formula  space group  functional  result
NaAgC5O5·2H2O  Pbcm  r2SCAN with spin–orbit coupling  valence spin splitting 0.00 meV; valence spin splitting coefficient α 0.00 eV Å; conduction spin splitting 0.00 meV; conduction spin splitting coefficient α 0.00 eV Å
rhombohedral Y2Ni3Ir  R-3m  r²SCAN  shear modulus 52.7 GPa; Young's modulus 141 GPa; Poisson ratio 0.34; density 9.59 g/cm³; hydrostatic bulk modulus 149 GPa; universal anisotropy index 0.26
monoclinic Ca4MgNi3Si8O24  C2  r2SCAN+U  largest spin moment within a sphere 1.73 μB
orthorhombic Cs4RbNp3O12  Immm  r2SCAN shifted to the HSE06 gap  refractive index at long wavelengths 1.92; electronic permittivity 3.70; refractive index at 589 nm 1.97; birefringence at long wavelengths 0.028; birefringence at 589 nm 0.036; Abbe number 28